Calculated properties

With PBEsol, we obtain for SnGeSi2O8 (Immm) (+1% uniaxial strain along [100]) a directionally averaged hole effective mass (harmonic mean) of 1.306 m₀, a strain energy per atom of 1.154 meV atom⁻¹ and an axial stress under uniaxial loading (tensile positive) of 4.178 GPa.
Calculations on RbInS<sub>2</sub> (I-42d, tetragonal) with PBE yield a directionally averaged hole effective mass (harmonic mean) of 0.804 m₀.
With WC, we obtain for MgZn<sub>3</sub>O<sub>4</sub> (Amm2, orthorhombic) a directionally averaged hole effective mass (harmonic mean) of 0.692 m₀.
With PBE, we obtain for a sheet of MoTe2 a directionally averaged hole effective mass (harmonic mean) of 0.700 m₀.
Calculations on ScBN<sub>2</sub> (P3m1, trigonal) (at a pressure of 5 GPa) with revPBE yield a directionally averaged hole effective mass (harmonic mean) of 0.899 m₀.
Calculations on HfSnSiGeO8 (Imm2) with PBE yield a directionally averaged hole effective mass (harmonic mean) of 1.564 m₀.
With PBE+D3, we obtain for ZnSiN<sub>2</sub> (R3m, rhombohedral) a directionally averaged hole effective mass (harmonic mean) of 0.559 m₀.
Calculations on HfSiC<sub>2</sub> (P6<sub>3</sub>mc, hexagonal) with PBEsol yield a directionally averaged hole effective mass (harmonic mean) of 1.272 m₀.
With PBE, we obtain for InAlO3 (R3) a directionally averaged hole effective mass (harmonic mean) of 2.109 m₀.
Calculations on CaSO4 (F-43m) (-2% uniaxial strain along [111]) with RPBE (remark: doubtful) yield a directionally averaged hole effective mass (harmonic mean) of 3.992 m₀.
With PBE, we obtain for Ba<sub>2</sub>ZrTiO<sub>6</sub> (P4/mmm, tetragonal) (under +2.4% shear between [100] and [001]) a directionally averaged hole effective mass (harmonic mean) of 1.196 m₀.
Calculations on MgZn<sub>4</sub>S<sub>3</sub>Se<sub>2</sub> (R3m, rhombohedral) (+2.4% strain along [1-100], no Poisson relaxation) with AM05 yield a directionally averaged hole effective mass (harmonic mean) of 0.397 m₀, a strain energy per atom of 4.122 meV atom⁻¹ and an axial stress under uniaxial loading (tensile positive) of 2.309 GPa.